DFT results

H2 adsorbed on Ir(211) precovered with 2.2 hfac per nm², 1.82 nm² cell, hfac: hexafluoroacetylacetonate
functional: rev-vdW-DF2
remark: it may split as it lands
net atoms-in-molecules (AIM) charge of the adsorbate: -0.01 e
work-function difference between the surface with and without the adsorbate: -0.15 eV
maximum harmonic vibrational wavenumber of the adsorbate: 4146 cm-1

AlH/D0_23-ZrAl3(110) (Al-terminated)
functional: rev-vdW-DF2
net atoms-in-molecules (AIM) charge of the adsorbate: 0.06 e
Δφ on adsorption at 1.47 nm² per adsorbate: 0.09 eV
maximum harmonic vibrational wavenumber of the adsorbate: 1826 cm-1

HI on Mo(110) with 1.7 preadsorbed C6H6 per nm², 1.75 nm² cell
functional: rev-vdW-DF2
net atoms-in-molecules (AIM) charge of the adsorbate: -0.26 e
work-function difference between the surface with and without the adsorbate: -0.03 eV
maximum harmonic vibrational wavenumber of the adsorbate: 1190 cm-1

SiH3 adsorbed on Ru/Si-terminated CsCl-type RuSi(110) precovered with 7.2 Cl per nm², 0.97 nm² cell
functional: rev-vdW-DF2
net atoms-in-molecules (AIM) charge of the adsorbate: 0.31 e
work-function difference between the surface with and without the adsorbate: -0.30 eV
maximum harmonic vibrational wavenumber of the adsorbate: 2167 cm-1

SiHCl2 on Si-terminated TaSi2(10-12) with 7.9 preadsorbed CH3O per nm², 1.53 nm² cell
functional: rev-vdW-DF2
remark: the surface itself rearranges; the layer rearranges into a lower form than its reference; the layer has a lower arrangement that the search missed; the search may have missed a lower arrangement of the layer; may include a further rebuilding of the surface
net atoms-in-molecules (AIM) charge of the adsorbate: -0.79 e
work-function difference between the surface with and without the adsorbate: 0.19 eV
maximum harmonic vibrational wavenumber of the adsorbate: 1712 cm-1

C2H5* on Cl-precovered Ru(0001), 5.9 Cl nm⁻², 1.02 nm² cell
functional: rev-vdW-DF2
net atoms-in-molecules (AIM) charge of the adsorbate: -0.16 e
work-function difference between the surface with and without the adsorbate: -0.07 eV
maximum harmonic vibrational wavenumber of the adsorbate: 3036 cm-1

C2H5 adsorbed on Rh(111) precovered with 9.9 CO per nm², 1.01 nm² cell
functional: rev-vdW-DF2
net atoms-in-molecules (AIM) charge of the adsorbate: 0.08 e
work-function difference between the surface with and without the adsorbate: -0.50 eV
maximum harmonic vibrational wavenumber of the adsorbate: 3080 cm-1

PtCl2(CO)2 adsorbed on Si-terminated PtSi(011) (axes b < a < c) precovered with 3.8 CH3 per nm², 1.58 nm² cell
functional: rev-vdW-DF2
remark: the layer rearranges into a higher form than its reference, and a lower one may exist; an adsorbed state may be short-lived; it may split as it lands
net atoms-in-molecules (AIM) charge of the adsorbate: -1.47 e
work-function difference between the surface with and without the adsorbate: 0.51 eV
maximum harmonic vibrational wavenumber of the adsorbate: 2047 cm-1

CCCHC(CF)O adsorbed on Al/Cu-terminated θ-CuAl2(101)
functional: rev-vdW-DF2
net atoms-in-molecules (AIM) charge of the adsorbate: -3.02 e
Δφ on adsorption at 1.41 nm² per adsorbate: 0.00 eV
maximum harmonic vibrational wavenumber of the adsorbate: 3106 cm-1

single O atom on CoSi(100) (Co/Si termination) with 3.4 preadsorbed CO per nm², 1.17 nm² cell
functional: rev-vdW-DF2
net atoms-in-molecules (AIM) charge of the adsorbate: -1.31 e
work-function difference between the surface with and without the adsorbate: 0.15 eV
maximum harmonic vibrational wavenumber of the adsorbate: 674 cm-1

SiHI2 adsorbed on Si-terminated IrSi(011) (axes b < a < c) precovered with 19.1 Ir per nm², 1.57 nm² cell
functional: rev-vdW-DF2
remark: the surface itself rearranges; an adsorbed state may be short-lived
net atoms-in-molecules (AIM) charge of the adsorbate: 0.74 e
work-function difference between the surface with and without the adsorbate: -0.62 eV
maximum harmonic vibrational wavenumber of the adsorbate: 2091 cm-1

H2 adsorbed on Si-terminated MnP-type RhSi(011) (axes b < a < c) precovered with 18.9 F per nm², 1.58 nm² cell
functional: rev-vdW-DF2
remark: the surface itself rearranges; the layer rearranges into a lower form than its reference; an adsorbed state may be short-lived; the layer has a lower arrangement that the search missed; may include a further rebuilding of the surface
net atoms-in-molecules (AIM) charge of the adsorbate: 0.01 e
work-function difference between the surface with and without the adsorbate: -0.01 eV
maximum harmonic vibrational wavenumber of the adsorbate: 4286 cm-1

1,1,1,5,5,5-hexafluoro-2,4-pentanedione (enol tautomer) adsorbed on bare In0.5Ga0.5As(110), coverage 0.69 per nm², intact
functional: r²SCAN+rVV10
remark: the alloy is an ordered stand-in
net QTAIM charge of the adsorbate: -0.93 e
vacuum-level change caused by the adsorbate: 0.33 eV

Ni(CH2CHCH2)Cp adsorbed on Ni/Si-terminated NiSi(111) precovered with 4.3 I per nm², 1.16 nm² cell
functional: rev-vdW-DF2
net atoms-in-molecules (AIM) charge of the adsorbate: -0.30 e
work-function difference between the surface with and without the adsorbate: -0.87 eV
maximum harmonic vibrational wavenumber of the adsorbate: 3158 cm-1

AlH3(N(CH3)3) adsorbed on Al/Ni-terminated NiAl(110) precovered with 1.2 iPr-dad per nm², 1.64 nm² cell, iPr-dad: 1,4-diisopropyl-1,4-diazabutadiene
functional: rev-vdW-DF2
net atoms-in-molecules (AIM) charge of the adsorbate: 0.37 e
work-function difference between the surface with and without the adsorbate: -0.55 eV
maximum harmonic vibrational wavenumber of the adsorbate: 3054 cm-1

adsorbed SiH2Cl2 on Si-terminated Mo3Si(110) carrying 8.9 pre-adsorbed Cl per nm², 1.35 nm² cell
functional: rev-vdW-DF2
remark: it may split as it lands
net atoms-in-molecules (AIM) charge of the adsorbate: 0.01 e
work-function difference between the surface with and without the adsorbate: -0.05 eV
maximum harmonic vibrational wavenumber of the adsorbate: 2216 cm-1